Compound  System  Method  Remark  Infrared band strength per cell for out-of-plane polarisation [km/mol]
low-cristobalite SiO2(101) (single-silanol coverage: 4.9 nm⁻²)  band of the antisymmetric C-H stretch of CH3 bonded to O (4 modes per cell) at the reacting site after the step O-H* + SiPh(OMe)3 → O-SiPh(OMe)2* + MeOH, 1.6 nm² surface cell  rev-vdW-DF2  not checked against measurements; the product may have lower forms  14
2×1-reconstructed (100) face of germanium with each row consisting of identically oriented OH–Ge–Ge–H dimers  band of the antisymmetric deformation of CH3 bonded to N (mixed with the antisymmetric deformation of CH3 bonded to C; scissor of CH2 bonded to C and N; 6 modes per cell) at the reacting site after the step O-H* + Hf(NEtMe)4 → O-Hf(NEtMe)3* + HNEtMe, 1.3 nm² surface cell  rev-vdW-DF2  not checked against measurements; the product may have lower forms  11
hydroxylated monoclinic HfO2(-111), with 2.3 terminal OH and 2.3 bridging OH per nm²  band of the skeletal bend at C bonded to two C and N (mixed with the skeletal bend at CH bonded to two C; skeletal bend at Hf bonded to N and six O; the 3rd highest in wavenumber of 4 such; one mode per cell) at the reacting site after the step OH* + aniline → NHPh* + H2O, 1.3 nm² cell  r²SCAN+rVV10  not checked against measurements; the product may have lower forms  0.4
otherwise H-covered Si(001)-2×1  band of the Ge-H stretch of GeH bonded to Ge and two Si (one mode per cell) at the reacting site after the step SiH4(g) → SiH3* + H* (at the two atoms of one dimer (bare Ge and bare Ge)), 2.4 nm² cell  rev-vdW-DF2  not checked against measurements; the product may have lower forms  23
hydroxylated (0001) surface of α-Al2O3 at a bridging OH coverage of 15.3 nm⁻²  band of the O-H stretch of hydrogen-bonded OH bonded to two Al (the 3rd highest in wavenumber of 3 such; one mode per cell) at the reacting site after the step O-H* + MoF6 → O-MoF5* + HF, 1.4 nm² surface cell  r²SCAN+rVV10  not checked against measurements; the product may have lower forms  7.1
pristine (0001) face of beta-Si3N4  band of the antisymmetric C-H stretch of CH3 bonded to C (6 modes per cell) at the reacting site after the step Hf(NEtMe)4 → Hf(NEtMe)3* + NEtMe*, 1.5 nm² surface cell  r²SCAN+rVV10  not checked against measurements; the product may have lower forms  13